formula & symmetry & functional & remark & highest Γ-point phonon frequency [cm^-1] \\
\hline
AlB3P2Sb2 & Cmm2 & HSE06 & without LO-TO splitting & 653 \\
SeTe3TiZr & P3m1 & r2SCAN+rVV10 & without LO-TO splitting & 269 \\